Within DFT-HSE06, double perovskite Ca2ScNbO6 is found to have a calculated E_g of 4.91 eV. Within r2SCAN+rVV10, thoreaulite (SnTa2O6) is found to have a calculated E_g of 2.39 eV. Mn2Fe3Ni3 [P4/mmm] was studied in DFT-r2SCAN, where its atomic volume equals 12.0 A^3/atom. Cs2RbCdGaTe4 [P212121] (temperature: 300) was studied in DFT-r2SCAN, where its c-axis lattice thermal conductivity at 300 K from the Boltzmann transport equation with r2SCAN equals 0.25 W/mK. The (11-23) surface of Bi2MoTe2 [R-3m] was studied in r2SCAN+rVV10 (remark: perhaps lowered by a distortion), where its surface energy per unit area equals 0.57 J/m2. Within DFT-r2SCAN, Sc3CdO [Pm-3m] is found to have a shear elastic modulus of 78 GPa and a modulus of elasticity of 188 GPa. Within DFT-r2SCAN, the CuBe2 (0 0 1) surface [I4/mmm] is found to have a surface energy per unit area of 2.23 J/m2. Within HSE06, on the structure from r2SCAN+rVV10, of the electrons alone, at long wavelengths, Li3Zr4Pt4In3Sn [R3m] is found to have a HSE06 birefringence of 0.003 and a n_HSE06 of 3.995.